First-principles data

Q: What does PBE0-D3(BJ)/SMD//B3LYP-D4 give for Si(GeH3)F2-H + OH⁻ (aqueous Si-H cleavage, SiGe cluster model) (extra explicit waters: 3, etchant: 1 M, mechanism: associative) (remark: this method missed its lab check; the change with temperature is unreliable; another path, with a much lower barrier, may be taken instead)?
A: The log10 of the per-bond transition state theory rate in s⁻¹ at 80 °C in 1 M etchant is 2.9.

Q: What does CCSD(T)//ωB97X-D3(BJ) give for the reaction Sn(O)H(g) + e⁻ → SnO(g) + H⁻(g) (remark: not checked against measurements)?
A: The thermochemical threshold at 0 K is -0.13 eV.

Q: What does r²SCAN give for the 19 non-hydroxyl O atoms (those within 4 Å of the defect) at an O vacancy holding two H (charge +2; as one H on metal and a hydroxyl; the missing O was bonded to 2 Ga and 2 Zn; nearest metals Ga at 1.8 Å, Zn at 2.6 Å, Zn at 2.9 Å, Ga at 3.0 Å and Zn at 3.1 Å) in amorphous Ga-Zn oxide (Ga:Zn = 1:1) (remark: not checked against measurements; a learned potential made the glass; without the cell's charged background, about 0.2 eV higher per unit of positive charge)?
A: The average initial-state O 1s core-level binding energy shift relative to the same atoms in the defect-free structure is 0.12 eV.

Q: What does rev-vdW-DF2//r2SCAN+rVV10 give for H2 adsorbed on bare Cu(100) surface (1.01 nm² surface unit cell) (remark: this method missed its lab check on desorption)?
A: The energy change on adsorption of the intact molecule (negative if bound) is 0.05 eV.

Task: estimate the transition-state theory on r2SCAN+rVV10 result for tricarbonyl(trimethylenemethane)ruthenium adsorbed on a full inhibitor layer of (dimethylamino)trimethylsilane (bound by SiMe3(NMe2) + H* → SiC3H9* + C2H7N; 3.4 per nm²) on amorphous InGaZnO4 surface with an OH density of 6.9 nm⁻² (surface cell area 1.16 nm², p = 10 Pa) (remark: not checked against measurements; one patch of a glass that a learned potential made; the slab has a lower form; with estimated vibrations).
Answer: log10(equilibrium coverage) of the molecularly adsorbed species at 250 °C, as a fraction of sites and with reactions neglected -10.5

Task: estimate the r2SCAN+rVV10 with PBEsol's Born charges and ε∞ result for anatase TiO2 with 1 Al for Ti and 1 V for Ti in 8 formula units (lowest arrangement found, stress-free, space group P2, the ideal anatase cell's axes a ≤ b, single domain at 0 K and fixed strain) (remark: this method missed its lab check; functionals disagree on whether it's polar; the cell is polar, so this may be a frozen ferroelectric's response).
Answer: lowest principal static k-value 30.7, second-largest principal static dielectric constant 54.8 and largest principal component of the total (electronic + ionic) static dielectric tensor 81.3

Q: What does r²SCAN give for Hf-site Si (Si_Hf) in baddeleyite-type HfO2 (net charge 0 e)?
A: The O QTAIM charge (single atom, 3.4 Å from the defect centre, lower-valued of 2 site types there) is -1.36 e, the O QTAIM charge (single atom, 3.4 Å from the defect centre, higher-valued of 2 site types there) is -1.29 e, the net Bader charge of one hafnium atom located 3.4 Å from the centre of the defect is 2.65 e, the net Bader charge of one hafnium atom located 3.5 Å from the centre of the defect is 2.66 e, the net Bader charge of one oxygen atom located 3.5 Å from the centre of the defect is -1.29 e and the q_Bader(Hf) averaged over 2 atoms 3.6 Å from the defect center is 2.66 e.

Task: estimate the r2SCAN+rVV10 result for the reaction 1/2 Br2(g) → Br(surface) on initially bare RuAl(110), after adsorbing 12.0 Br per nm² (1.00 nm² cell) (remark: this method missed its lab check; a rebuilt layer, which a real surface needn't reach; r2SCAN+rVV10's magnetism here may be an artefact).
Answer: mean ΔE_rxn from zero up to this coverage -1.81 eV and average ΔE of reaction over the coverage range from 8.0 per nm² to the present coverage -0.93 eV

Task: estimate the HISS result for an unsaturated As bond with As, Ga and In back-bonds, one each, near the interface of Al2O3 on As-terminated In0.5Ga0.5As(001) (1.4 Å into the In0.5Ga0.5As from interface 2, the lower As-terminated (001) face of In0.5Ga0.5As against Al2O3, total charge 0, reaction: among the atoms of As• + H2O, a step that breaks O-H and forms As-H) (remark: one path at one site in one model; not checked against measurements).
Answer: energy change from the isolated neutral dangling bond and gaseous H2O to the final state -0.93 eV

Task: estimate the transition-state theory on rev-vdW-DF2//r2SCAN+rVV10 result for the reaction MoCl5 → MoCl4* + Cl* at a full inhibitor layer of butanethiol (bound by BuSH → C4H9S* + ½ H2; 5.7 per nm²) on bare Ru(0001) surface (surface cell area 1.57 nm², p = 10 Pa) (remark: not checked against measurements; each molecule is taken to wait as the bound ion; from a constrained structure, not a true saddle; its electronic state is in doubt; the inhibitors move aside, over an unknown barrier; the top may be a constrained point on the way into the layer; with estimated vibrations).
Answer: log10 of the reverse rate constant in s⁻¹ at 400 °C -6.0 and log10 of the reaction probability per impingement at T = 400 °C -16.0

Task: estimate the scalar-relativistic Hartree-Fock result for an isolated pair of neutral Co and Rh atoms (lowest electronic state found, spin-unrestricted) (remark: unlike r2SCAN's).
Answer: number of excess majority-spin electrons at a distance of 1.5 Å 4, number of excess majority-spin electrons at a distance of 1.8 Å 6 and number of excess majority-spin electrons at a distance of 2 Å 6

Task: estimate the r2SCAN on r2SCAN+rVV10 geometries result for an N atom (in Cl3H3MoN2; bonded to H, N and Mo) of the adsorbed product of the step O-MoCl4* + N2H4 → O-MoCl3(NHNH2)* + HCl (earlier: MoCl5 binds at O-H and loses Cl as HCl) on α-cristobalite SiO2(101) surface with 4.9 single silanol groups per nm² (areal coverage of 0.61 per square nanometer) (remark: the product may have lower forms).
Answer: N Bader charge (ground state) -0.66 e, Bader charge on N in the core-hole state, including the charge of the hole -0.87 e, ground-state μ_spin(N) -0.19 μB, local spin moment of N in the presence of the core hole -0.04 μB and ΔN_Bader of the adsorbate (core-hole state minus ground state, overestimates charge transfer) 0.19

Q: What does HSE06 on r2SCAN+rVV10 geometries give for a freestanding ZrO2 membrane with (011) faces and 8 cation layers, derived from the monoclinic P21/c polymorph (1 O replaced by NH on each surface per 38 Å² cell) (remark: not checked against measurements)?
A: The surface formation energy (mean of both faces, relative to the crystal and free NH3 and H2O at 0 K) is 1.9 J/m², the relative energy (references: monoclinic P21/c bulk, free NH3 and free H2O, 0 K) is 567.0 meV per cation and the energy per O-to-NH exchange on the clean film by reaction with NH3 and loss of H2O (products minus reactants) is 1.018 eV.

Q: What does r2SCAN+rVV10 give for monoclinic HfO2, space group P21/c, doped with erbium (6.25% of cation sites) and containing 1.56% compensating oxygen vacancies (in-plane cell vectors of the polar phase's (111) plane scaled by +2% biaxial strain, own orientation of lowest energy, one special quasi-random Hf30Er2O63 cell)?
A: The density is 10.363 g cm⁻³ and the effective polar phonon wavenumber is 338 cm-1.

Task: estimate the ωB97X-D3(BJ) result for gaseous CoFCl2 (name: dichlorofluorocobalt).
Answer: Hirshfeld charge of the cobalt atom 0.51 e, Hirshfeld charge of the fluorine atom -0.24 e, Hirshfeld partial charge on each chlorine atom -0.13 e, Hirshfeld spin on Co 2.99, Hirshfeld spin on F 0.30 and Hirshfeld spin on each Cl 0.36

Q: What does transition-state theory on rev-vdW-DF2//r2SCAN+rVV10 give for the reaction [C5H7O2]* + MoOF4 → F* + [C5H7O2]MoOF3* at a full inhibitor layer of acetylacetone (enol) (bound by Hacac + OH* → C5H7O2* + H2O; 3.6 per nm²), less one molecule per cell, on amorphous Al2O3 surface with an OH density of 7.2 nm⁻² (surface cell area 1.11 nm², p = 10 Pa) (remark: not checked against measurements; one patch of a glass that a learned potential made; the slab has a lower form; with estimated vibrations)?
A: The log10(k/s⁻¹) from the adsorbed state at 400 °C is -0.5.